## anatase-type TaNO, +1.5% biaxial strain in the (001) plane
PBEsol results
remark: doubtful: two programs disagree under PBEsol
birefringence (n_e − n_o): -0.140

## AlGaAs2O8 in I-4m2, no. 119
PBEsol results
remark: doubtful: two programs disagree under PBEsol
birefringence (n_e − n_o): 0.196

## MgGeN2 in I-42d, no. 122
PBEsol results
birefringence (n_e − n_o): 0.091

## Ca2InO3Cl in P4/nmm
r²SCAN+D3(BJ) results
remark: doubtful
birefringence (n_e − n_o): 0.018